First-principles data

| compound | symmetry | functional | result | experimental value |
|---|---|---|---|---|
| Be3Na2O4 | C2 | r2SCAN, of the electrons alone, at long wavelengths | refraction index 1.646; linear birefringence 0.019 | - |
| TlAsTe2 | R-3m | r2SCAN, of the electrons alone, at long wavelengths | refraction index 5.610; linear birefringence 0.142 | - |
| SrAlSiN3 | Cc | r2SCAN, of the electrons alone, at long wavelengths | refraction index 2.136; linear birefringence 0.070 | - |
| ScAgS2 | R-3m | r2SCAN, of the electrons alone | refraction index 2.817; linear birefringence 0.131 | - |
| double perovskite ZrMgLa2O6 | - | r2SCAN, of the electrons alone, at long wavelengths | refraction index 2.096; linear birefringence 0.045 | - |
| delafossite RhCuO2 | - | r2SCAN, of the electrons alone | refraction index 3.118; linear birefringence 0.273 | - |
| potassium methanoate | Imm2 | r2SCAN, of the electrons alone, at long wavelengths | refraction index 1.431; linear birefringence 0.165 | - |
| Tl2BiInS4 | R-3m | r2SCAN, of the electrons alone | refraction index 3.255; linear birefringence 0.167 | - |
| YCa2AgS4 | P2/m | r2SCAN, of the electrons alone, at long wavelengths | refraction index 2.365; linear birefringence 0.053 | - |
| Sn2CaN2 | P-3m1 | r2SCAN, of the electrons alone, at long wavelengths | refraction index 2.961; linear birefringence 0.536 | - |
| AuLiS2 | C2/m | r2SCAN, of the electrons alone | refraction index 3.166 | - |
| BaSi2B2O8 | Pnma | r2SCAN, of the electrons alone, at long wavelengths | refraction index 1.656; linear birefringence 0.011 | refractive index 1.649 (at 589 nm, least principal value) |
| LaBO3 | R3m | r2SCAN, of the electrons alone, at long wavelengths | refraction index 1.936; linear birefringence 0.134 | LaBO3 (Pnma): refractive index 1.856 (at 589 nm, middle principal value) |
| inverse perovskite barium lithium fluoride | - | r2SCAN, of the electrons alone | refraction index 1.582; linear birefringence 0.000 | refractive index 1.64 (at 193 nm) |
| Ag2PbBr4 | I4/mmm | r2SCAN, of the electrons alone | refraction index 2.296; linear birefringence 0.152 | - |
| BeMgS2 | I-42d | r2SCAN, of the electrons alone | refraction index 2.088; linear birefringence 0.002 | - |